amorphous form of InGaZnO$_{4}$, O atom (neighbours In at 2.10 Å (which has 5 O), In at 2.22 Å (6 O), In at 2.24 Å (5 O), In at 2.39 Å (6 O)), melt-quench model no. 2, without defects, 1 eV smearing, energy calibration from the experimental ZnO peak position / r2SCAN with half a core hole (remark: such values missed their lab check; a learned potential made the glass) / photon energy at which the O K-edge absorption cross section first reaches 0.25 Mb 531.47 eV / O K-edge XAS intensity-weighted average energy (IWAE, 528–548 eV) 538.07 eV / oxygen K-edge absorption peak energy (1st of 4 peaks) 533.5 eV / O K-edge absorption peak energy (2nd of 4 peaks) 537.4 eV / O K-edge photoabsorption peak location (no. 3 of 4) 539.5 eV / oxygen K-edge absorption peak energy (4th of 4 peaks) 545.9 eV
amorphous In-Ga-Zn-O (In:Ga:Zn = 2:1:1), O atom (neighbours Ga at 1.85 Å (which has 5 O), In at 2.08 Å (6 O), In at 2.13 Å (6 O)), melt-quench model no. 2, without defects, 1 eV smearing, energy calibration from the experimental ZnO peak position / r2SCAN with a full core hole (remark: such values missed their lab check; a learned potential made the glass) / photon energy at which the O K-edge absorption cross section first reaches 0.25 Mb 532.07 eV / O K-edge XAS intensity-weighted average energy (IWAE, 528–548 eV) 539.04 eV / oxygen K-edge absorption peak energy (1st of 3 peaks) 533.6 eV / O K-edge absorption peak energy (2nd of 3 peaks) 538.9 eV / O K-edge photoabsorption peak location (no. 3 of 3) 540.7 eV
amorphous In-Ga-Zn-O (In:Ga:Zn = 1:3:2), O atom (neighbours Ga at 1.88 Å (which has 4 O), Ga at 1.93 Å (5 O), Zn at 1.93 Å (4 O)), melt-quench model no. 1, without defects, 1 eV smearing, energy calibration from the experimental ZnO peak position / LAK with a full core hole on r2SCAN geometries (remark: such values missed their lab check; a learned potential made the glass) / photon energy at which the O K-edge absorption cross section first reaches 0.25 Mb 532.69 eV / O K-edge XAS intensity-weighted average energy (IWAE, 528–548 eV) 538.66 eV / photon energy hν of the single maximum in the O K-edge photoabsorption cross-section 534.4 eV
amorphous In-Ga-Zn oxide (In:Ga:Zn = 5:1:6), O atom (neighbours Zn at 1.93 Å (which has 4 O), Zn at 1.94 Å (5 O), Zn at 1.94 Å (4 O), Zn at 2.10 Å (5 O)), defect-free, quenched sample 1, 1 eV broadening, energy scale calibrated to ZnO's measured peak / LAK with a full core hole on r2SCAN geometries (remark: such values missed their lab check; a learned potential made the glass) / photon energy at which the O K-edge absorption cross section first reaches 0.25 Mb 532.42 eV / O K-edge XAS intensity-weighted average energy (IWAE, 528–548 eV) 538.53 eV / oxygen K-edge absorption peak energy (1st of 2 peaks) 535.2 eV / O K-edge absorption peak energy (2nd of 2 peaks) 537.6 eV
amorphous In-Ga-Zn-O (In:Ga:Zn = 4:2:3), O atom (of those within 4 Å) whose 1s level changes most at an O vacancy (charge +2) / r2SCAN with a full core hole (remark: such values missed their lab check; a learned potential made the glass; some sites aren't minima in HSE06; some sites include a lasting rearrangement of the glass) / site-averaged O K-edge XANES onset energy (16 sites, 0.25 Mb cross-section criterion, 1 eV broadening, energy scale aligned with the measured ZnO peak) 531.78 eV / O K-edge XANES onset energy (minimum across 16 sites, 0.25 Mb cross-section criterion, 1 eV broadening, energy scale aligned with the measured ZnO peak) 530.60 eV / photon energy at which the O K-edge absorption cross-section rises to 0.25 Mb (highest of 16 sites, 1 eV broadening, calibrated on the experimental ZnO peak) 533.19 eV / O K-edge NEXAFS onset scatter (1σ, N = 16 sites) 0.75 eV / 16-site mean of the normalised first moment M$_{1}$/M$_{0}$ of the O K-edge XAS (528–548 eV integration window, 1 eV broadening, calibrated against the measured ZnO peak) 538.38 eV / center of gravity of the O K-edge absorption spectrum between 528 and 548 eV (broadened by 1 eV, calibrated against the measured peak of ZnO, lowest of 16 sites) 537.91 eV
amorphous In-Ga-Zn-O (In:Ga:Zn = 3:1:1), O atom (neighbours In at 2.11 Å (which has 6 O), In at 2.13 Å (6 O), In at 2.14 Å (6 O), In at 2.40 Å (6 O)), melt-quench model no. 3, without defects, 1 eV smearing, energy calibration from the experimental ZnO peak position / r2SCAN with half a core hole (remark: such values missed their lab check; a learned potential made the glass) / photon energy at which the O K-edge absorption cross section first reaches 0.25 Mb 531.40 eV / O K-edge XAS intensity-weighted average energy (IWAE, 528–548 eV) 538.45 eV / oxygen K-edge absorption peak energy (1st of 2 peaks) 533.5 eV / O K-edge absorption peak energy (2nd of 2 peaks) 539.1 eV
amorphous In-Ga-Zn-O (In:Ga:Zn = 10:1:1), O atom (of a hydroxyl; neighbours Zn at 2.12 Å (which has 4 O), In at 2.19 Å (5 O), In at 2.20 Å (6 O); H at 0.982 Å; 0.98 Å from the defect) at interstitial H (charge +1; as a hydroxyl; nearest metals In at 2.5 Å, In at 2.6 Å, Zn at 2.8 Å, In at 3.1 Å and Ga at 3.3 Å), broadening of 1 eV, energy axis shifted so the ZnO peak matches experiment / r2SCAN with half a core hole (remark: such values missed their lab check; a learned potential made the glass) / photon energy at which the O K-edge absorption cross section first reaches 0.25 Mb 533.73 eV / O K-edge XAS intensity-weighted average energy (IWAE, 528–548 eV) 539.72 eV / oxygen K-edge absorption peak energy (1st of 3 peaks) 535.2 eV / O K-edge absorption peak energy (2nd of 3 peaks) 538.3 eV / O K-edge photoabsorption peak location (no. 3 of 3) 540.1 eV
amorphous In-Ga-Zn-O (In:Ga:Zn = 1:3:6), O atom (neighbours Ga at 1.87 Å (which has 4 O), Zn at 1.95 Å (4 O), Zn at 2.10 Å (4 O), Zn at 2.11 Å (4 O)), melt-quench model no. 4, without defects, 1 eV smearing, energy calibration from the experimental ZnO peak position / LAK with a full core hole on r2SCAN geometries (remark: such values missed their lab check; a learned potential made the glass) / photon energy at which the O K-edge absorption cross section first reaches 0.25 Mb 532.25 eV / O K-edge XAS intensity-weighted average energy (IWAE, 528–548 eV) 538.67 eV / oxygen K-edge absorption peak energy (1st of 3 peaks) 534.6 eV / O K-edge absorption peak energy (2nd of 3 peaks) 538.4 eV / O K-edge photoabsorption peak location (no. 3 of 3) 544.5 eV
amorphous indium gallium oxide with an atomic In:Ga ratio of 1:1, O atom (neighbours Ga at 2.02 Å (which has 5 O), In at 2.17 Å (5 O), In at 2.19 Å (6 O), Ga at 2.27 Å (4 O); 2.37 Å from the defect) at an O vacancy (charge 0; the missing O was bonded to 3 In and 1 Ga; nearest metals Ga at 1.8 Å, In at 1.8 Å, In at 2.2 Å, In at 2.5 Å and Ga at 3.3 Å), broadening of 1 eV, energy axis shifted so the ZnO peak matches experiment / LAK with a full core hole on r2SCAN geometries (remark: such values missed their lab check; a learned potential made the glass) / photon energy at which the O K-edge absorption cross section first reaches 0.25 Mb 531.03 eV / O K-edge XAS intensity-weighted average energy (IWAE, 528–548 eV) 538.14 eV / oxygen K-edge absorption peak energy (1st of 3 peaks) 531.8 eV / O K-edge absorption peak energy (2nd of 3 peaks) 534.5 eV / O K-edge photoabsorption peak location (no. 3 of 3) 538.5 eV
amorphous In-Ga-Zn-O (In:Ga:Zn = 2:1:2), O atom (neighbours Zn at 1.85 Å (which has 4 O), Zn at 1.90 Å (4 O), In at 2.11 Å (5 O)), melt-quench model no. 4, without defects, 1 eV smearing, energy calibration from the experimental ZnO peak position / LAK with a full core hole on r2SCAN geometries (remark: such values missed their lab check; a learned potential made the glass) / photon energy at which the O K-edge absorption cross section first reaches 0.25 Mb 531.39 eV / O K-edge XAS intensity-weighted average energy (IWAE, 528–548 eV) 538.32 eV / oxygen K-edge absorption peak energy (1st of 3 peaks) 534.6 eV / O K-edge absorption peak energy (2nd of 3 peaks) 541.1 eV / O K-edge photoabsorption peak location (no. 3 of 3) 546.2 eV
amorphous form of In$_{2}$O$_{3}$, O atom (neighbours In at 2.03 Å (which has 5 O), In at 2.19 Å (6 O), In at 2.21 Å (6 O), In at 2.22 Å (5 O); 2.58 Å from the defect) at an O vacancy (charge +2; the missing O was bonded to 4 In; nearest metals In at 1.9 Å, In at 2.3 Å, In at 2.6 Å, In at 2.8 Å and In at 3.0 Å), broadening of 1 eV, energy axis shifted so the ZnO peak matches experiment / r2SCAN with a full core hole (remark: such values missed their lab check; a learned potential made the glass) / photon energy at which the O K-edge absorption cross section first reaches 0.25 Mb 532.05 eV / O K-edge XAS intensity-weighted average energy (IWAE, 528–548 eV) 537.90 eV / oxygen K-edge absorption peak energy (1st of 2 peaks) 534.4 eV / O K-edge absorption peak energy (2nd of 2 peaks) 536.2 eV
amorphous In-Ga-Zn-O (In:Ga:Zn = 1:1:2), O atom (neighbours Zn at 1.95 Å (which has 4 O), Zn at 2.04 Å (4 O), In at 2.05 Å (5 O), In at 2.14 Å (6 O)), melt-quench model no. 1, without defects, 1 eV smearing, energy calibration from the experimental ZnO peak position / r2SCAN with half a core hole (remark: such values missed their lab check; a learned potential made the glass) / photon energy at which the O K-edge absorption cross section first reaches 0.25 Mb 531.56 eV / O K-edge XAS intensity-weighted average energy (IWAE, 528–548 eV) 539.08 eV / oxygen K-edge absorption peak energy (1st of 4 peaks) 534.5 eV / O K-edge absorption peak energy (2nd of 4 peaks) 537.9 eV / O K-edge photoabsorption peak location (no. 3 of 4) 541.1 eV / oxygen K-edge absorption peak energy (4th of 4 peaks) 545.9 eV
amorphous In-Zn oxide (In:Zn = 1:3), O atom (neighbours Zn at 1.95 Å (which has 4 O), Zn at 2.01 Å (4 O), Zn at 2.01 Å (3 O), In at 2.08 Å (5 O); 2.77 Å from the defect) at an O vacancy (charge 0; the missing O was bonded to 1 In and 3 Zn; nearest metals Zn at 1.6 Å, Zn at 1.8 Å, In at 1.9 Å, Zn at 3.1 Å and Zn at 3.2 Å), 1 eV broadening, energy scale calibrated to ZnO's measured peak / LAK with a full core hole on r2SCAN geometries (remark: such values missed their lab check; a learned potential made the glass; it may ionize in a larger cell) / photon energy at which the O K-edge absorption cross section first reaches 0.25 Mb 531.61 eV / O K-edge XAS intensity-weighted average energy (IWAE, 528–548 eV) 538.88 eV / oxygen K-edge absorption peak energy (1st of 4 peaks) 533.6 eV / O K-edge absorption peak energy (2nd of 4 peaks) 538.6 eV / O K-edge photoabsorption peak location (no. 3 of 4) 543.5 eV / oxygen K-edge absorption peak energy (4th of 4 peaks) 547.2 eV
amorphous In-Ga-Zn-O (In:Ga:Zn = 4:1:1), O atom (neighbours Zn at 1.93 Å (which has 4 O), Zn at 1.94 Å (4 O), In at 2.01 Å (5 O), Zn at 2.16 Å (5 O)), melt-quench model no. 1, without defects, 1 eV smearing, energy calibration from the experimental ZnO peak position / LAK with a full core hole on r2SCAN geometries (remark: such values missed their lab check; a learned potential made the glass) / photon energy at which the O K-edge absorption cross section first reaches 0.25 Mb 531.56 eV / O K-edge XAS intensity-weighted average energy (IWAE, 528–548 eV) 538.92 eV / oxygen K-edge absorption peak energy (1st of 4 peaks) 533.8 eV / O K-edge absorption peak energy (2nd of 4 peaks) 537.3 eV / O K-edge photoabsorption peak location (no. 3 of 4) 539.7 eV / oxygen K-edge absorption peak energy (4th of 4 peaks) 547.1 eV
amorphous In-Ga-Zn oxide (In:Ga:Zn = 1:2:1), O atom (of a hydroxyl; neighbours Zn at 1.92 Å (which has 4 O), Zn at 1.99 Å (5 O); H at 0.964 Å; 0.96 Å from the defect) at interstitial H (charge +1; as a hydroxyl; nearest metals Zn at 2.4 Å, Zn at 2.5 Å, Zn at 2.7 Å, Ga at 3.1 Å and Ga at 3.1 Å), 1 eV broadening, energy scale calibrated to ZnO's measured peak / r2SCAN with half a core hole (remark: such values missed their lab check; a learned potential made the glass) / photon energy at which the O K-edge absorption cross section first reaches 0.25 Mb 533.61 eV / O K-edge XAS intensity-weighted average energy (IWAE, 528–548 eV) 539.92 eV / photon energy hν of the single maximum in the O K-edge photoabsorption cross-section 536.9 eV